Calculated properties

monoclinic MgB12C2 / r²SCAN / second-order elastic constant C11: 471 GPa / second-order elastic constant C12: 126 GPa / second-order elastic constant C13: 144 GPa / second-order elastic constant C22: 429 GPa / second-order elastic constant C23: 96.2 GPa / second-order elastic constant C33: 505 GPa